Computed values

Calculations on N at the O position paired with Al at the Ge position (N_O–Al_Ge) in α-quartz GeO₂ (space group P3₁21) (charge +1, spin 1/2, about C1 symmetry, nucleus: Ge with 4 O at 1.72 to 1.88 Å, 2.92 Å from the atom with the most spin) with r²SCAN on HSE06 geometries (remark: the isotropic part lacks core polarization) yield a ⁷³Ge Fermi contact hyperfine interaction of 5.80 MHz and a uniaxial part (A∥ − A_iso)/2 of the Ge-73 hyperfine tensor of -0.29 MHz. With PBEsol on HSE06 geometries, we obtain for In on Ge's site next to a vacancy of Ge in diamond-cubic Ge (space group Fd-3m) (at the measured lattice, charge 0, spin 1/2, about C2h symmetry, nucleus: Ge with 4 Ge at 2.45 to 2.49 Å, 2.49 Å from the atom with the most spin, mean of 2 alike) (remark: probably depends on the cell's size; sensitive to the k-mesh; rough, as it's sensitive to the k-mesh; the isotropic part lacks core polarization) a ⁷³Ge Fermi contact hyperfine interaction of -5.36 MHz and a uniaxial part (A∥ − A_iso)/2 of the Ge-73 hyperfine tensor of -0.10 MHz. Calculations on P at the Si position paired with P at the Ge position (P_Si–P_Ge) in zinc-blende SiGe (an ordered alloy, charge +1, spin 1/2, about C3v symmetry, nucleus: Ge with 4 Si at 2.40 Å, 6.19 Å from the atom with the most spin, mean of 3 alike) with HSE06 (remark: rough, as it's sensitive to the k-mesh; the isotropic part lacks core polarization) yield a ⁷³Ge Fermi contact hyperfine interaction of -9.57 MHz and a uniaxial part (A∥ − A_iso)/2 of the Ge-73 hyperfine tensor of -0.69 MHz. Calculations on Ge on Zr's site next to Sc on Zr's site in monoclinic ZrO2 (space group P21/c) (charge 0, spin 1/2, about C1 symmetry, nucleus: Ge with 6 O at 1.86 to 2.02 Å, part of the defect, 1.86 Å from the atom with the most spin) with DD-PBE0 on HSE06 geometries (remark: a lower, rearranged state exists; the isotropic part lacks core polarization) yield a ⁷³Ge Fermi contact hyperfine interaction of 7.33 MHz and a uniaxial part (A∥ − A_iso)/2 of the Ge-73 hyperfine tensor of 0.21 MHz.